bare RuAl(110) surface, O atom (bonded to H and Si, and to Ru of the surface) of intact adsorbed SiMe3(OH), adsorbed at a surface density of 1.00 × 10¹⁴ per cm² | RPBE ΔSCF on r2SCAN+rVV10 geometries (remark: its lab check passed, but had no case like this) | core-level O 1s binding energy (from the Fermi level, calibrated to one measured line) 532.61 eV
loss of one H atom from adsorbed CH₃CH to the Al/Sc-terminated Al₃Sc(111) surface, leaving CH₂CH* and H* | r2SCAN+rVV10//rev-vdW-DF2 (remark: not checked against measurements) | reaction energy (each species adsorbed separately) 0.58 eV
non-crystalline Ga-Zn oxide of metal composition Ga:Zn = 1:5, Zn atom (bonded to 5 O; 3.87 Å from the defect) at an O vacancy holding two H (charge 0; as two H on metals; the missing O was bonded to 4 Zn; nearest metals Zn at 1.7 Å, Zn at 1.8 Å, Zn at 2.8 Å, Zn at 2.9 Å and Zn at 3.7 Å) | r2SCAN meta-GGA (remark: such values missed their lab check; a learned potential made the glass; the sign means little, as η is near 1) | quadrupole coupling C_Q of ⁶⁷Zn -16.8 MHz | field-gradient asymmetry η 0.99
gas-phase dissociative ionization e⁻ + CH2SiMe3 → CH3Si(CH2)CH3⁺ + CH3 + 2 e⁻, parent molecule: trimethylsilylmethyl radical | r2SCAN-D4//ωB97X-D3(BJ) (remark: not checked against measurements) | thermochemical threshold energy at 0 K 9.83 eV
elemental magnesium in P6₃/mmc, no. 194, (101̄1) CTB | r2SCAN meta-GGA (remark: rough) | expansion normal to the fault 0.09 Å
clean Mo(110), reaction imidazole → N2C3H3* + H* (by N-H scission), cell footprint 1.12 nm² | r2SCAN+rVV10 (remark: not checked against measurements) | reaction energy (from the separated reactants to the adsorbed products, with the surface annealed) -3.10 eV
Cu₂As in P4/nmm, no. 129, r2SCAN-optimized geometry | r2SCAN + spin-orbit coupling | mean Fermi velocity 8.37 ×10⁵ m/s
clean surface of InGaZnO₄ in the amorphous phase, surface In atom (bonded to 3 O, and to C of the adsorbate; 0.6 Å below the adsorbate-free surface's top heavy atom) beside reacted AlMe3 (split into C2H6Al (on O and Zn) and CH3 (on In)), adsorbed at a surface density of 0.86 × 10¹⁴ per cm² | r2SCAN ΔSCF on r2SCAN+rVV10 geometries (remark: its lab check passed, but had no case like this; one small patch, and a learned potential made the glass; its calibration, in a metal, may not carry over; other products may be lower) | core-level In 3d5/2 binding energy (from the vacuum level of the adsorbate-free surface, calibrated to one measured line) 450.07 eV
hydrogen-terminated germanium (100)-(2×1) with one hydrogen atom at each end of every dimer, band of the Ge-H stretch of GeH bonded to three Ge (2 modes per cell) at the reacting site after the step Ge-H* + MoO2Cl2 → Ge-MoO2Cl* + HCl, cell covering 1.3 square nanometres | GGA-PBEsol (remark: the product may have lower forms) | mean length of the stretching bonds 1.546 Å
reaction Co(iPr-amd)2(g) + AlH3(N(CH3)3)(g) → CoAl(s) + 2 CH3CN(g) + 6 C2H4(g) + 3 HCN(g) + 13/2 H2(g), iPr-amd: N,N'-diisopropylacetamidinate | r2SCAN+rVV10//rev-vdW-DF2 (remark: this method missed its lab check, putting depositions too far uphill) | electronic reaction energy 13.54 eV | reaction free energy with each gas at 1 bar (200 °C) 0.51 eV | reaction free energy with each gas at 1 bar (300 °C) -1.79 eV | reaction free energy with each gas at 1 bar (400 °C) -4.09 eV
oxygen atom occupying an interstitial hole at the Σ3 (111)[11̄0] symmetric tilt CSL boundary in CsCl-structure RhAl, most stable interstitial site, solute coverage of 1 atom per 0.61 nm² | r2SCAN meta-GGA (remark: not checked against measurements) | segregation energy from an interstitial site in bulk RhAl (negative if bound) -1.27 eV
SiGe in F-43m, recoiling Si atom, bonded to 4 Ge, 144-atom cell at 0 K, kicked about 3° off [100], 53° from pointing at a bonded neighbour, on a line that passes 1.8 Å from the Ge atom 4.2 Å ahead, one trajectory after a recoil of 18.8 eV | r2SCAN meta-GGA (remark: not checked against measurements) | energy stored in the relaxed damage 7.78 eV
bare Si(100) in the p(2×2) buckled-dimer reconstruction, C atom (bonded to H, O and 2 C) of intact adsorbed AlMe2(OiPr), adsorbed at a surface density of 0.85 × 10¹⁴ per cm² | r2SCAN on r2SCAN+rVV10 geometries (remark: at best metastable, as a reacted form is lower; less sure, as electrons probably drifted into a level that the hole pulls down) | Bader charge of C (with the core hole, counting its charge) -0.61 e | adsorbate's gain of Bader electrons with the core hole (which overstates the charge transfer) 0.21
polar orthorhombic (Pca21) Hf0.5Zr0.5O2 with La on 6.25% of the cation sites and compensating vacancies on 1.56% of the O sites, (001) film at -3% biaxial strain, one quasi-random Hf15Zr15La2O63 cell, single domain, axis 1 the long one and 3 along the polarization as counted from fluorite | GGA-PBEsol (remark: not checked against measurements; functionals disagree widely) | piezoelectric constant e33 -0.42 C/m²
elementary step CHCHCHCHCHO* + * → CHCHCHCCHO* + H* on Ir(111) | optB88-vdW//rev-vdW-DF2 (remark: not checked against measurements) | reaction energy (each species adsorbed separately) -0.19 eV
the gas-phase reaction HfCl4(NH2Me) → HfCl4 + MeNH2 | PBE0-D3(BJ) | Hf-N distance to the leaving ligand in the reactant 2.390 Å | total Wiberg-Mayer bond order to the leaving ligand 0.35 | relaxed force constant of the bond that breaks 93 N/m | Bader charge on the leaving ligand in the reactant 0.08 e | electronic dissociation energy to unrelaxed fragments 146 kJ/mol